Simulation summary

Within r2SCAN-D4//ωB97X-D3(BJ), the gas-phase dissociative electron attachment e⁻ + MoO2F → MoOF⁻ + O (remark: not checked against measurements) is found to have a thermochemical threshold energy at 0 K of 5.40 eV.
Within r2SCAN-D4//ωB97X-D3(BJ), the gas-phase dissociative electron attachment e⁻ + Hnacnac → nacnac⁻ + H (parent molecule: N,N'-dimethyl-2,4-pentanediimine (enamine), nacnac: the neutral radical of the N,N'-dimethyl-2,4-pentanediiminato ligand) (remark: not checked against measurements) is found to have a thermochemical threshold energy at 0 K of 2.07 eV.
Within CCSD(T)//ωB97X-D3(BJ), the gas-phase electron-impact dissociative ionization e + P2H4 → PH2⁺ + PH2 + 2e (parent molecule: diphosphane) (remark: not checked against measurements) is found to have a thermochemical threshold energy at 0 K of 12.15 eV.
the BCl(PH3) + Cl⁻ channel of DEA to gaseous BCl2(PH3) was studied in B2GP-PLYP-D3(BJ)//ωB97X-D3(BJ) (remark: not checked against measurements; a ground state's spin is unsure; a ligand is only loosely held, with no true bond), where its thermochemical threshold energy at 0 K equals 0.84 eV.
Within ωB97M-V//ωB97X-D3(BJ), gas-phase AsH3⁺ formation via e⁻ + SnF4(AsH3) → SnF4 + AsH3⁺ + 2e⁻ (remark: not checked against measurements) is found to have a thermochemical threshold energy at 0 K of 10.13 eV.
the gas-phase dissociative ionization e⁻ + HfCpBr3 → HfCpBr2 + Br⁺ + 2 e⁻ was studied in B2GP-PLYP-D3(BJ)//ωB97X-D3(BJ) (remark: not checked against measurements), where its thermochemical threshold energy at 0 K equals 16.14 eV.
Within ωB97M-V//ωB97X-D3(BJ), dissociative electron attachment to gas-phase SiF3(NH3) giving SiF2(NH3)⁻ (a weakly bound complex of fragments) + F (remark: not checked against measurements) is found to have a thermochemical threshold energy at 0 K of 4.28 eV.
the gas-phase ion-pair dissociation e⁻ + IrF2 → IrF⁺ + F⁻ + e⁻ was studied in PBE0-D3(BJ)//ωB97X-D3(BJ) (remark: not checked against measurements), where its thermochemical threshold energy at 0 K equals 10.99 eV.
the gas-phase dissociative ionization e⁻ + Si(NMe2)(OEt) → Si(OEt) + NMe2⁺ + 2 e⁻ was studied in CCSD(T)//ωB97X-D3(BJ) (remark: not checked against measurements; a ground state's spin is unsure; the ion is taken intact, though it has a lower isomer), where its thermochemical threshold energy at 0 K equals 12.95 eV.
Within B2GP-PLYP-D3(BJ)//ωB97X-D3(BJ), the gas-phase dissociative electron attachment e⁻ + IrCl2(OH) → IrCl(OH) + Cl⁻ (remark: not checked against measurements; a ground state's spin is unsure) is found to have a thermochemical threshold energy at 0 K of -0.72 eV.
the TaO(OH) + O⁻ channel of DEA to gaseous TaO2(OH) was studied in B2GP-PLYP-D3(BJ)//ωB97X-D3(BJ) (remark: not checked against measurements), where its thermochemical threshold energy at 0 K equals 5.43 eV.
the TiCl3 + Cl⁻ channel of DEA to gaseous TiCl4 was studied in CCSD(T)//ωB97X-D3(BJ) (remark: not checked against measurements; some of this molecule's thresholds have a large triples correction), where its thermochemical threshold energy at 0 K equals 0.44 eV.
Within B2GP-PLYP-D3(BJ)//ωB97X-D3(BJ), the gas-phase ion-pair dissociation e⁻ + BF(OH2) → B(OH2)⁺ + F⁻ + e⁻ (remark: not checked against measurements; the neutral has a lower form) is found to have a thermochemical threshold energy at 0 K of 10.49 eV.
Within B2GP-PLYP-D3(BJ)//ωB97X-D3(BJ), the gas-phase dissociative ionization e⁻ + TiF(NMe2) → Ti(NMe2) + F⁺ + 2 e⁻ (remark: not checked against measurements; a ground state's spin is unsure) is found to have a thermochemical threshold energy at 0 K of 23.93 eV.
Within B2GP-PLYP-D3(BJ)//ωB97X-D3(BJ), the gas-phase dissociative ionization e⁻ + RhMeCl2 → RhMeCl⁺ + Cl + 2 e⁻ (remark: not checked against measurements; a ground state's spin is unsure) is found to have a thermochemical threshold energy at 0 K of 11.62 eV.
the gas-phase dissociative electron attachment e⁻ + AlMe(vinyl) → Al(vinyl) + CH3⁻ was studied in B2GP-PLYP-D3(BJ)//ωB97X-D3(BJ) (remark: not checked against measurements), where its thermochemical threshold energy at 0 K equals 1.89 eV.
Within PBE0-D3(BJ)//ωB97X-D3(BJ), the NbCl + F⁻ channel of DEA to gaseous NbFCl (remark: not checked against measurements) is found to have a thermochemical threshold energy at 0 K of 3.06 eV.
Within CCSD(T)//ωB97X-D3(BJ), the gas-phase ion-pair dissociation e⁻ + ClO3 → ClO2⁺ + O⁻ + e⁻ (remark: not checked against measurements) is found to have a thermochemical threshold energy at 0 K of 10.45 eV.
Within B2GP-PLYP-D3(BJ)//ωB97X-D3(BJ), the gas-phase dissociative electron attachment e⁻ + H3PO3 → PO(OH)2⁻ + H (parent molecule: phosphonic acid) (remark: not checked against measurements) is found to have a thermochemical threshold energy at 0 K of 1.54 eV.
the gas-phase dissociative electron attachment e⁻ + TiCl2(NEt2) → TiCl(NEt2)⁻ (rearranged) + Cl was studied in PBE0-D3(BJ)//ωB97X-D3(BJ) (remark: not checked against measurements), where its thermochemical threshold energy at 0 K equals 4.26 eV.
Within PBE0-D3(BJ)//ωB97X-D3(BJ), PF3⁻ formation via Rh atom loss upon electron attachment to gas-phase Rh(PF3) (remark: not checked against measurements; a ground state's spin is unsure; an atom's spin-orbit lowering may be too small) is found to have a thermochemical threshold energy at 0 K of 2.37 eV.
Within CCSD(T)//ωB97X-D3(BJ), the gas-phase dissociative electron attachment e⁻ + PMe2 → PMe + CH3⁻ (remark: not checked against measurements) is found to have a thermochemical threshold energy at 0 K of 2.78 eV.
Within B2GP-PLYP-D3(BJ)//ωB97X-D3(BJ), the gas-phase ion-pair formation e⁻ + Zn(acac)2 → Zn(acac)⁺ + acac⁻ + e⁻ (acac: acetylacetonato) (remark: not checked against measurements) is found to have a thermochemical threshold energy at 0 K of 8.38 eV.
Within B2GP-PLYP-D3(BJ)//ωB97X-D3(BJ), the gas-phase dissociative electron attachment e⁻ + ZnH(NHtBu) → ZnH + NHtBu⁻ (remark: not checked against measurements) is found to have a thermochemical threshold energy at 0 K of 2.67 eV.
Within PBE0-D3(BJ)//ωB97X-D3(BJ), gas-phase NH2⁺ formation via e⁻ + Ta(NH2)5 → Ta(NH2)4 + NH2⁺ + 2e⁻ (remark: not checked against measurements) is found to have a thermochemical threshold energy at 0 K of 14.55 eV.
Within B2GP-PLYP-D3(BJ)//ωB97X-D3(BJ), the electron-induced ion-pair dissociation of gaseous HfF4(C2H4) into C2H4⁺ and HfF4⁻ (remark: not checked against measurements) is found to have a thermochemical threshold energy at 0 K of 10.25 eV.
Within B2GP-PLYP-D3(BJ)//ωB97X-D3(BJ), the gas-phase ion-pair formation e⁻ + GeMe2(tBu) → GeMe2⁻ + tBu⁺ + e⁻ (remark: not checked against measurements) is found to have a thermochemical threshold energy at 0 K of 7.98 eV.
Within ωB97M-V//ωB97X-D3(BJ), the gas-phase dissociative ionization e⁻ + Si(O)Me → SiO⁺ + CH3 + 2 e⁻ (remark: not checked against measurements) is found to have a thermochemical threshold energy at 0 K of 12.36 eV.
Within ωB97M-V//ωB97X-D3(BJ), the gas-phase dissociative electron attachment e⁻ + SbEt → Sb⁻ + C2H5 (remark: not checked against measurements) is found to have a thermochemical threshold energy at 0 K of 0.87 eV.
Within ωB97M-V//ωB97X-D3(BJ), the production of OH⁻ plus SnCl(OH) by dissociative attachment of a free electron to vapor-phase SnCl(OH)2 (remark: not checked against measurements) is found to have a thermochemical threshold energy at 0 K of 0.04 eV.
the reaction FeI(CO)3(g) + e⁻ → Fe(CO)3⁺(g) + I(g) + 2e⁻ was studied in PBE0-D3(BJ)//ωB97X-D3(BJ) (remark: not checked against measurements; a ground state's spin is unsure), where its thermochemical threshold energy at 0 K equals 9.55 eV.
gas-phase SH⁺ formation via e⁻ + SiH3(SH) → SiH3 + SH⁺ + 2e⁻ was studied in B2GP-PLYP-D3(BJ)//ωB97X-D3(BJ) (remark: not checked against measurements), where its thermochemical threshold energy at 0 K equals 13.95 eV.